r²SCAN gives tetragonal AlRu4Ge3 [P4/mmm] a reflectance at 450 nm of 50 %, a reflectance at 550 nm of 44 %, a reflectance at 633 nm of 41 % and a reflectance at 650 nm of 41 %.
r²SCAN predicts that tetragonal Sn2AuRhLa [P4/nmm] has a reflectance at 450 nm of 41 %, a reflectance at 550 nm of 48 %, a reflectance at 633 nm of 50 % and a reflectance at 650 nm of 51 %.
r²SCAN predicts that tetragonal BiZn4Ag8 [I4/mmm] has a reflectance at 450 nm of 69 %, a reflectance at 550 nm of 66 %, a reflectance at 633 nm of 65 % and a reflectance at 650 nm of 63 %.
r²SCAN predicts that Ti2CuAl [P4/mmm] has a reflectance at 450 nm of 48 %, a reflectance at 550 nm of 48 %, a reflectance at 633 nm of 48 % and a reflectance at 650 nm of 49 %.
r²SCAN gives tetragonal CrMoW6 [P4/mmm] a reflectance at 450 nm of 56 %, a reflectance at 550 nm of 54 %, a reflectance at 633 nm of 53 % and a reflectance at 650 nm of 54 %.
r2SCAN+rVV10 predicts that monoclinic Sc4Te4Se [C2/m] has a reflectance at 450 nm of 30 %, a reflectance at 550 nm of 34 %, a reflectance at 633 nm of 31 % and a reflectance at 650 nm of 31 %.
r²SCAN gives tetragonal Mg6ScY [P4/mmm] a reflectance at 450 nm of 54 %, a reflectance at 550 nm of 61 %, a reflectance at 633 nm of 61 % and a reflectance at 650 nm of 60 %.
r²SCAN predicts that Ni9CuAl2 [P4/mmm] has a reflectance at 450 nm of 63 %, a reflectance at 550 nm of 64 %, a reflectance at 633 nm of 65 % and a reflectance at 650 nm of 65 %.
r²SCAN gives hexagonal Pt3Mn2Sr [P6/mmm] a reflectance at 450 nm of 52 %, a reflectance at 550 nm of 54 %, a reflectance at 633 nm of 60 % and a reflectance at 650 nm of 59 %.
r²SCAN gives tetragonal RuMgSb [P4/nmm] a reflectance at 450 nm of 39 %, a reflectance at 550 nm of 37 %, a reflectance at 633 nm of 41 % and a reflectance at 650 nm of 42 %.
r2SCAN+rVV10 gives orthorhombic Sn3AuSb2 [Immm] a reflectance at 450 nm of 80 %, a reflectance at 550 nm of 80 %, a reflectance at 633 nm of 82 % and a reflectance at 650 nm of 82 %.
r²SCAN gives hexagonal InY4N3 [P6_3/mmc] a reflectance at 450 nm of 24 %, a reflectance at 550 nm of 32 %, a reflectance at 633 nm of 38 % and a reflectance at 650 nm of 39 %.